DFT results

DFT-r2SCAN predicts that monoclinic CaPt3ZnAl (P2/m) (remark: without LO-TO splitting) has a highest Γ-point phonon frequency of 338 cm⁻¹. DFT-PBEsol gives rhombohedral YNiAuZn (R3m) a K0 of 100 GPa. DFT-r2SCAN gives orthorhombic RhAsTe (Pca21) (remark: doubtful: two programs disagree under PBEsol) a CBM effective mass of 1.17 m_e. DFT (LDA) gives hexagonal LaZnCd (P63/mmc) a formation energy from the elements of -0.33 eV per atom. PET-OMat-S (machine-learned potential) predicts that tetragonal Mn2OSe (I-42d) (remark: not the ground state; without LO-TO splitting) has a highest Γ-point phonon frequency of 412 cm⁻¹. DFT-PBEsol predicts that trigonal InGaAlP3 (P3m1) has a K0 of 78 GPa. DFT-PBEsol gives trigonal SnVAsO6 (P312) (remark: not the ground state) a DOS near EF (about ±0.2 eV) of 0.428 states/eV per atom, a spin polarisation of the electronic states near the Fermi level of 79.15 % and a maximum spin magnetic moment on a single atom of 1.219 μB. DFT-HSE06 gives CdTe a calculated E_gap of 1.52 eV. In experiments on it, the band gap is 1.49 eV (300 K).